DFT results

With optPBE-vdW, we obtain for a neutral Cu_i center in trigonal Cl6 Cs1 Mn1 V1 (No. 149) (27-atom cell) a density of states within about 0.4 eV of the Fermi level of 0.459 states/eV per atom, a spin polarisation near the Fermi level of 92.15 %, a net spin moment of the cell of 22 μB and a largest spin moment on one atom of 4.427 μB.
Calculations on cubic Si1 Ta1 (No. 198) with HSE06 (remark: doubtful: it includes the strain energy of another functional's geometry) yield a formation energy of -0.54 eV/atom.
Calculations on Pd8Ni3Pt (P1) with HSE06 yield a computed band gap of 0.00 eV.
Calculations on the (110) tetragonal In1 Se4 Sn2 surface (No. 122) (3.5 Å film) with r²SCAN yield a mean distance to the nearest neighbour of 2.650 Å, a distance between the film's outermost nuclei of 1.226 Å and a shortest distance between two atoms of 2.636 Å.
With PBEsol, we obtain for Co3Pt4Ni2 (C2/m) a bulk modulus of 252 GPa.
With HSE06, we obtain for tetragonal Au3 Cu1 Hf2 (No. 99) (remark: doubtful: it includes the strain energy of another functional's geometry) a formation energy of -0.46 eV/atom.
With PBEsol, we obtain for the (001) cubic O2 Sn1 surface (No. 227) (8.9 Å film) a computed band gap of 1.17 eV. Experiment gives bulk O2 Sn1 (P42/mnm) a band gap of 3.62 eV (300 K).
Calculations on a Pb_Co center in hexagonal Co3 Si1 (No. 194) (1 in 18) with MACE-MPA-0 (machine-learned potential) yield a substitution energy of 3.40 eV.
Calculations on monoclinic In1 Ta4 (No. 12) with HSE06 (remark: doubtful: it includes the strain energy of another functional's geometry) yield a formation energy of 0.03 eV/atom.
Calculations on a neutral V_Mn center in hexagonal As1 Mn1 Nb1 (No. 189) (27-atom cell) with PBEsol (remark: not the ground state; doubtful: the cells may be in different spin or electronic states, so their differences needn't come from the stated change) yield a density of states within about 0.4 eV of the Fermi level of 0.722 states/eV per atom, a spin polarisation near the Fermi level of 2.59 %, a net spin moment of the cell of 7.585 μB and a largest spin moment on one atom of 1.957 μB.
With r²SCAN+D3(BJ), we obtain for a Se_S center (site 2 of 3) in monoclinic As2 S5 (No. 15) (1 in 20) a lattice constant a of 14.27 Å, a lattice constant b of 8.642 Å, a lattice constant c of 6.225 Å, a mean distance from the doped site to its nearest neighbour of 2.134 Å and a change in volume per atom of 0.708 %.
Calculations on the (001) monoclinic Ag3 Au4 In2 surface (No. 12) (8.4 Å film) with r²SCAN yield a work function of 4.34 eV.
Calculations on a B_C center (site 2 of 2) in monoclinic C3 Ga2 Hf5 (No. 12) (1 in 9) with PBEsol yield a substitution energy of 1.33 eV.
With r²SCAN+D3(BJ)+SOC, we obtain for the (100) monoclinic Cu3 Ge2 Sr1 surface (No. 12) (21.3 Å film) a density of states within about 0.2 eV of the Fermi level of 0.443 states/eV per atom.
Calculations on the (110) cubic Cr1 H6 K2 Na1 surface (No. 225) (8.5 Å film) with PBEsol yield an ionization potential of 4.15 eV.
With HSE06, we obtain for the (100) double perovskite Sr2FeReO6 surface (No. 87) (11.0 Å film) (remark: doubtful: this k-mesh is coarse for a metal) an electron affinity of 3.32 eV.